Simulation summary

Q: What does ωB97X-D3(BJ) give for the reactant complex of the gas-phase ligand exchange Al(CH3)2Cl + Al(CH3)2Cl → Al(CH3)Cl2 + Al(CH3)3 (multiplicity: singlet)?
A: The relative entropy at 298 K and 1 bar (vs. separated reactants) is -192.2 J/(mol K), the internuclear distance R(Cl–Al) of the additional bond between the two reactant fragments is 2.30 Å, the Mayer bond order of the extra chlorine–aluminum bond connecting the two reactant fragments is 0.62 and the Hirshfeld charge of the first reactant fragment is 0.00 e.

Task: estimate the ωB97X-D3(BJ) result for the reactant complex of the gas-phase reaction HfCp2Cl2 + SiF(OH)(OSiH3)2 → Hf(OSiF(OSiH3)2)Cp2Cl + HCl (singlet; second reactant: a molecular model of a silanol beside a fluoride; surface modeled: silica).
Answer: relative entropy at 298 K and 1 bar (vs. separated reactants) -201.5 J/(mol K) and Hirshfeld charge of the first reactant fragment 0.10 e

Task: estimate the ωB97X-D3(BJ) result for the reactant complex of the gas-phase abstraction Rh(Me-amd)(CO)2 + H → Rh(CH3NC(CH2)NCH3)(CO)2 + H2 (doublet; Me-amd: N,N'-dimethylacetamidinate).
Answer: relative entropy at 298 K and 1 bar (vs. separated reactants) -105.6 J/(mol K), internuclear distance R(Rh–H) of the additional bond between the two reactant fragments 1.63 Å, Mayer bond order of the extra rhodium–hydrogen bond connecting the two reactant fragments 0.86, Hirshfeld charge of the first reactant fragment 0.12 e and net spin population on the first reactant fragment 0.81

Task: estimate the ωB97X-D3(BJ) result for the reactant complex of the gas-phase oxidative addition W(CO)5 + HI → WHI(CO)5 (singlet).
Answer: relative entropy at 298 K and 1 bar (vs. separated reactants) -119.2 J/(mol K) and Hirshfeld charge of the first reactant fragment -0.24 e

Task: estimate the ωB97X-D3(BJ) result for the pre-reactive complex of the abstraction AlF₃ + CH₃ → AlF₂ + CH₃F in the gas phase (spin multiplicity 2).
Answer: relative entropy at 298 K and 1 bar (vs. separated reactants) -116.8 J/(mol K), internuclear distance R(Al–C) of the additional bond between the two reactant fragments 2.35 Å, Mayer bond order of the extra aluminum–carbon bond connecting the two reactant fragments 0.44, Hirshfeld charge of the first reactant fragment -0.24 e and net spin population on the first reactant fragment 0.19

Q: What does ωB97X-D3(BJ) give for an intermediate of the gas-phase protolysis IrF6 + HCl → IrClF5 + HF (quartet, whose only reacting bonds are the old Ir-F and the new H-F)?
A: The relative entropy at 298 K and 1 bar (vs. separated reactants) is -101.2 J/(mol K), the internuclear distance R(F–Cl) of the additional bond between the two reactant fragments is 2.38 Å, the Mayer bond order of the extra fluorine–chlorine bond connecting the two reactant fragments is 0.20, the Hirshfeld charge of the first reactant fragment is -0.24 e and the net spin population on the first reactant fragment is 2.15.

Task: estimate the ωB97X-D3(BJ) result for the reactant complex of the gas-phase reaction Hf(CH3O)3Cp + Si(NH2)4 → Hf(NHSi(NH2)3)(CH3O)2Cp + CH3OH (singlet; second reactant: a molecular model of an amino group; surface modeled: silicon nitride).
Answer: relative entropy at 298 K and 1 bar (vs. separated reactants) -212.5 J/(mol K), internuclear distance R(Hf–N) of the additional bond between the two reactant fragments 2.45 Å, Mayer bond order of the extra hafnium–nitrogen bond connecting the two reactant fragments 0.34 and Hirshfeld charge of the first reactant fragment -0.34 e

Task: estimate the ωB97X-D3(BJ) result for an intermediate of the gas-phase ligand exchange Nb((CH3)3CN)(N(CH3)2)3 + AlH3 → NbH((CH3)3CN)(N(CH3)2)2 + AlH2(N(CH3)2) (total spin 0, having both the existing and the new bonds).
Answer: relative entropy at 298 K and 1 bar (vs. separated reactants) -166.7 J/(mol K), internuclear distance R(Nb–Al) of the additional bond between the two reactant fragments 2.94 Å, Mayer bond order of the extra niobium–aluminum bond connecting the two reactant fragments 0.22 and Hirshfeld charge of the first reactant fragment 0.19 e

Task: estimate the ωB97X-D3(BJ) result for the product complex of the gas-phase reaction Ru(cyclo[CHCHCHCHN])(EtCp) + SiH(NH2)3 → RuH(EtCp) + Si(NH2)3(cyclo[NCHCHCHCH]) (singlet; second reactant: a molecular model of a hydride on nitride; surface modeled: silicon nitride).
Answer: relative entropy at 298 K and 1 bar (vs. separated reactants) -194.6 J/(mol K), internuclear distance R(Ru–N) of the additional bond between the two reactant fragments 2.20 Å, Mayer bond order of the extra ruthenium–nitrogen bond connecting the two reactant fragments 0.38 and Hirshfeld charge of the first reactant fragment -0.19 e

Task: estimate the ωB97X-D3(BJ) result for the complexed product pair [Si(OH)(OSiH₃)₃···C₆H₅NHCH₃] from the reaction of C₆H₅NH₂ with Si(OCH₃)(OSiH₃)₃ in the gas phase (singlet; second reactant: a molecular model of a methoxy group; surface modeled: silica).
Answer: relative entropy at 298 K and 1 bar (vs. separated reactants) -203.5 J/(mol K) and Hirshfeld charge of the first reactant fragment 0.23 e

Task: estimate the ωB97X-D3(BJ) result for the prereaction complex for HF(g) + Si(OCH₃)(OSiH₃)₃(g) → Si(OH)(OSiH₃)₃(g) + CH₃F(g) (singlet; second reactant: a molecular model of a methoxy group; surface modeled: silica).
Answer: relative entropy at 298 K and 1 bar (vs. separated reactants) -127.9 J/(mol K) and Hirshfeld charge of the first reactant fragment -0.10 e

Task: estimate the ωB97X-D3(BJ) result for the product complex of the gas-phase protolysis Cu(iPr-amd) + HCl → CuCl + HiPr-amd (singlet; HiPr-amd: N,N'-diisopropylacetamidine, iPr-amd: N,N'-diisopropylacetamidinate).
Answer: relative entropy at 298 K and 1 bar (vs. separated reactants) -147.6 J/(mol K) and Hirshfeld charge of the first reactant fragment 0.36 e

Task: estimate the ωB97X-D3(BJ) result for the pre-reactive complex for Si(CH₃)₃(OCH₃) + cyclo-(OSiH₂OSiH₂) → Si(CH₃)₃(OSiH₂OSiH₂OCH₃) (gas phase) (singlet; second reactant: a molecular model of a siloxane ring of two Si; surface modeled: silica).
Answer: relative entropy at 298 K and 1 bar (vs. separated reactants) -164.6 J/(mol K) and Hirshfeld charge of the first reactant fragment 0.18 e

Task: estimate the ωB97X-D3(BJ) result for the reactant complex of the gas-phase oxygen transfer Rh(acac)(CO) + N2O → RhO(acac)(CO) + N2 (singlet; acac: acetylacetonate).
Answer: relative entropy at 298 K and 1 bar (vs. separated reactants) -153.3 J/(mol K), internuclear distance R(Rh–N) of the additional bond between the two reactant fragments 2.00 Å, Mayer bond order of the extra rhodium–nitrogen bond connecting the two reactant fragments 0.30 and Hirshfeld charge of the first reactant fragment -0.07 e

Q: What does ωB97X-D3(BJ) give for the reactant complex of the gas-phase reaction C6H5NH2 + Si(OH)3(Si(OH)3) → SiH(OH)3 + Si(OH)3(NHC6H5) (singlet; second reactant: a molecular model of an oxygen vacancy, which is an Si-Si bond; surface modeled: silica)?
A: The relative entropy at 298 K and 1 bar (vs. separated reactants) is -178.0 J/(mol K) and the Hirshfeld charge of the first reactant fragment is 0.16 e.

Q: What does ωB97X-D3(BJ) give for an intermediate of the gas-phase ligand exchange RhCl(CO)2 + Al(C2H5)3 → Rh(C2H5)(CO)2 + Al(C2H5)2Cl (singlet, with both the old and the new bonds)?
A: The relative entropy at 298 K and 1 bar (vs. separated reactants) is -204.7 J/(mol K), the internuclear distance R(Rh–Al) of the additional bond between the two reactant fragments is 2.65 Å, the Mayer bond order of the extra rhodium–aluminum bond connecting the two reactant fragments is 0.21 and the Hirshfeld charge of the first reactant fragment is 0.08 e.

Task: estimate the ωB97X-D3(BJ) result for the prereaction complex for the addition WO₂Cl₂(g) + N₂H₄(g) → WO(NH₂NH)(OH)Cl₂(g) (multiplicity: singlet).
Answer: relative entropy at 298 K and 1 bar (vs. separated reactants) -168.0 J/(mol K) and Hirshfeld charge of the first reactant fragment -0.32 e

Q: What does ωB97X-D3(BJ) give for the reactant complex of the gas-phase protolysis Ir(C2H4)2Cp + HCl → Ir(C2H4)2Cl + CpH (multiplicity: singlet)?
A: The relative entropy at 298 K and 1 bar (vs. separated reactants) is -130.6 J/(mol K) and the Hirshfeld charge of the first reactant fragment is 0.08 e.

Task: estimate the ωB97X-D3(BJ) result for the reactant complex of the gas-phase protolysis Ir(EtCp)(chd) + HCl → Ir(chd)Cl + EtCpH (singlet; EtCpH: 1-ethylcyclopentadiene, chd: 1,3-cyclohexadiene).
Answer: relative entropy at 298 K and 1 bar (vs. separated reactants) -131.8 J/(mol K) and Hirshfeld charge of the first reactant fragment 0.06 e

Task: estimate the ωB97X-D3(BJ) result for the reactant complex of the gas-phase abstraction Ir(acac)(CO)2 + Cl → Ir(CH3C(O)CHC(CH2)O)(CO)2 + HCl (doublet; acac: acetylacetonate).
Answer: relative entropy at 298 K and 1 bar (vs. separated reactants) -118.0 J/(mol K), internuclear distance R(Ir–Cl) of the additional bond between the two reactant fragments 2.44 Å, Mayer bond order of the extra iridium–chlorine bond connecting the two reactant fragments 0.74, Hirshfeld charge of the first reactant fragment 0.35 e and net spin population on the first reactant fragment 0.75

Task: estimate the ωB97X-D3(BJ) result for the reactant complex of the gas-phase oxidative addition Ru(chd)(CO)2 + SiH2Cl2 → RuH(SiHCl2)(chd)(CO)2 (singlet; chd: 1,3-cyclohexadiene).
Answer: relative entropy at 298 K and 1 bar (vs. separated reactants) -173.9 J/(mol K), internuclear distance R(Ru–Cl) of the additional bond between the two reactant fragments 2.56 Å, Mayer bond order of the extra ruthenium–chlorine bond connecting the two reactant fragments 0.34 and Hirshfeld charge of the first reactant fragment -0.07 e

Q: What does ωB97X-D3(BJ) give for the encounter complex of MoO₂Br₂ and SiF₂ preceding the gas-phase insertion that yields MoO₂(SiBrF₂)Br (multiplicity: singlet)?
A: The relative entropy at 298 K and 1 bar (vs. separated reactants) is -162.3 J/(mol K), the internuclear distance R(Mo–F) of the additional bond between the two reactant fragments is 2.50 Å, the Mayer bond order of the extra molybdenum–fluorine bond connecting the two reactant fragments is 0.18, the internuclear distance R(O–Si) of the additional bond between the two reactant fragments is 2.08 Å, the Mayer bond order of the extra oxygen–silicon bond connecting the two reactant fragments is 0.41 and the Hirshfeld charge of the first reactant fragment is 0.14 e.

Task: estimate the ωB97X-D3(BJ) result for the entrance-channel complex of the gas-phase Co(CO)₂(NO) + SiH₂Cl₂ → CoH(SiHCl₂)(CO)₂(NO) oxidative addition (multiplicity: singlet) (remark: spin-contaminated).
Answer: relative entropy at 298 K and 1 bar (vs. separated reactants) -160.0 J/(mol K), internuclear distance R(Co–Cl) of the additional bond between the two reactant fragments 2.47 Å, Mayer bond order of the extra cobalt–chlorine bond connecting the two reactant fragments 0.31, Hirshfeld charge of the first reactant fragment -0.13 e and magnitude of the net spin population on the first reactant's atoms 0.01

Task: estimate the ωB97X-D3(BJ) result for the reactant complex of the gas-phase reaction Al(CH3CH(CH3)O)(CH3)2 + cyclo[CH2SiH2CH2SiH2] → Al(CH2SiH2CH2SiH2OCH(CH3)2)(CH3)2 (singlet; second reactant: a molecular model of a carbosilane ring of two Si; surface modeled: a low-k organosilicate).
Answer: relative entropy at 298 K and 1 bar (vs. separated reactants) -189.7 J/(mol K), internuclear distance R(Al–H) of the additional bond between the two reactant fragments 1.98 Å, Mayer bond order of the extra aluminum–hydrogen bond connecting the two reactant fragments 0.18 and Hirshfeld charge of the first reactant fragment -0.09 e